Simulation summary

According to GGA-PBEsol, Ca<sub>3</sub>Ag<sub>6</sub>Sn<sub>4</sub>Si<sub>2</sub> (space group C2/m) has a theoretical band gap of 0.0 eV.
At the PET-OMAD-S+D3(BJ) (machine-learned potential) level, a Cd<sub>2</sub>ZnS<sub>2</sub>Te(11-20) slab (space group P3m1) (d<sub>slab</sub> = 4.1 Å) shows a γ<sub>surf</sub> of 0.4 J m⁻².
At the SG4 level, substitutional Pb on the Bi site in Pd<sub>6</sub>CuBi (space group P4/mmm) (sublattice concentration 1/4) (remark: doubtful: it includes the strain energy of another functional's geometry) shows a substitution energy of 0.2 eV.
According to GGA-PBEsol, Cd3Zn2S3Te2 (space group Cm) has a G<sub>Hill</sub> of 20.18 GPa, a modulus of elasticity (Hill average) of 54.06 GPa, a VRH Poisson's ratio of 0.340, a longitudinal wave velocity of the polycrystalline aggregate of 3.961 km s⁻¹ and a transverse wave speed c<sub>T</sub> in a polycrystalline solid of 1.952 km s⁻¹.
According to r2SCAN+D3(BJ), a 2D form of Mg<sub>2</sub>Al<sub>2</sub>Se<sub>5</sub> (space group P-3m1) (thickness of 2 layers) has an energy of cleavage of 0.3 J m⁻².
According to HSE, NbS (space group P3m1) has an electronic density of states near the Fermi level (within about 0.4 eV) of 0.506 states/eV per atom.
According to r²SCAN, Co<sub>2</sub>GaGe (space group Fm-3m) has a total magnetic moment per atom of 0.3 μB/atom.
At the HSE level, a LaRh<sub>2</sub>B<sub>2</sub>N(1 0 0) slab (space group I4/mmm) (d<sub>slab</sub> = 7.7 Å) (remark: doubtful: this k-mesh is coarse for a metal) shows an E<sub>vac</sub> − E<sub>F</sub> of 3.8 eV.
At the TASK level, Cd substituting for Ca in CaHfN2 (space group R-3m) (1 in 16) shows a theoretical widest band gap in the vicinity of the Fermi level of 1.520 eV and a theoretical ε(lowest unoccupied) − ε(highest occupied) of 1.520 eV.
According to GGA-PBEsol, substitutional Si on the Al site (11-fold site) in CrPt<sub>2</sub>Al<sub>4</sub> (space group C2/m) (sublattice concentration 1/24) has an electronic density of states near the Fermi level (within about 0.4 eV) of 0.254 states/eV per atom, a spin polarization around the Fermi energy of 2.34 % and a largest local spin magnetic moment μ<sub>spin</sub> of 2.775 μB.
According to r²SCAN, PtAg<sub>2</sub>Cu<sub>3</sub> (space group R3m) has a heat of formation of 0.0 eV atom⁻¹.
According to GGA-PBEsol, NbV<sub>2</sub>W<sub>3</sub>Mo<sub>6</sub> (space group Cmmm) has an incompressibility of 267 GPa.
According to PET-OMat-S (machine-learned potential), Pb<sub>2</sub>CdSSe<sub>2</sub> (space group Imm2) has a V/N of 27 Å3/atom.
According to SevenNet-l3i5+D3(BJ) (machine-learned potential), substitutional Si on the As site (site 6 of 6) in Al<sub>7</sub>PAs<sub>6</sub> (space group Cm) (sublattice concentration 1/18) has a substitution energy of 1.8 eV.
According to optB88-vdW, a 2D form of YHBrI (space group P6<sub>3</sub>mc) (1-layer slab) (remark: doubtful: it includes the strain energy of another functional's geometry) has a heat of formation of -1.6 eV atom⁻¹.
At the HISS level, the (010) surface of MgCdZn2Se4 (space group Cm) (10.3 Å film) shows an IP of 6.7 eV.